{"compound": "scheelite WSrO4", "space_group": "I4_1/a, No. 88", "system": "(001) surface", "method": "HSE06, as a correction to r²SCAN+U", "EA (HSE06) [eV]": 2.31, "IP (HSE06) [eV]": 8.36}
{"compound": "MgGeAs2", "space_group": "I-42d, No. 122", "method": "r²SCAN", "mass per unit volume [g cm⁻³]": 4.16, "ΔE vs. competing phases [meV per atom]": 8, "E_coh [eV/atom]": 3.19}